ScZr2Ir2AgSnSb2 (space group No. 44); HSEsol; theoretical least direct gap: 1.38 eV; theoretical band gap with spin-orbit coupling: 1.06 eV; density: 9.55 g/cm³; energy above competing phases: 61 meV/atom
ordered Cd0.5Zn1.5Ni2PdPtO8 (space group No. 5); r2SCAN+U; largest atomic moment: 1.68 μB; magnetisation: 0.00 T; lead of parallel spins over the best other order: -3 meV per magnetic atom
Sr2AgSb (space group No. 225); r2SCAN+rVV10; energy of formation: -0.80 eV/atom
copper iron selenide (space group No. 115); HSEsol; energy of formation: -0.42 eV/atom